Simulation summary

Calculations on an O atom (bonded to 2 In, 1 Ga and 1 Zn; 2.36 Å from the defect) at an O vacancy (charge 0; the missing O was bonded to 1 In, 1 Ga and 2 Zn; nearest metals Ga at 1.5 Å, Zn at 1.5 Å, In at 2.2 Å, Zn at 2.5 Å and Zn at 3.6 Å) in a-InGaZnO₄ cooled at a rate of 3 × 10¹² K/s with r2SCAN (remark: such values missed their lab check; a learned potential made the glass) yield a ¹⁷O quadrupolar coupling constant C_Q of -1.30 MHz and a quadrupolar asymmetry of 0.81.